Computed values

With r²SCAN+U, we obtain for ZnCoO2 (R-3m) a volumetric mass density of 6.68 g/cm3.
With r²SCAN+rVV10, we obtain for intermetallic BaAu2 (P6/mmm, #191) a majority-minus-minority spin polarisation of the current of 0.0 %, an rms Fermi velocity of 8.43 10⁵ m/s, a smallest principal plasma frequency of 3.21 eV, a ρλ product of 24.5 10⁻¹⁶ Ω m², a ρλ along the best axis of 20.8 10⁻¹⁶ Ω m² and a product of bulk resistivity and mean free path along the least favourable axis of 37.9 10⁻¹⁶ Ω m².